DFT results

1. amorphous form of InGaZnO4, O atom (bonded to 2 In and 1 Zn; 3.47 Å from the defect) at an O vacancy (charge +2; the missing O was bonded to 1 In, 1 Ga and 1 Zn; nearest metals In at 2.1 Å, Ga at 2.3 Å, Zn at 2.4 Å, In at 3.0 Å and In at 3.4 Å): r2SCAN meta-GGA (remark: such values missed their lab check; a learned potential made the glass) quadrupole coupling C_Q of ¹⁷O 3.25 MHz, field-gradient asymmetry η 0.43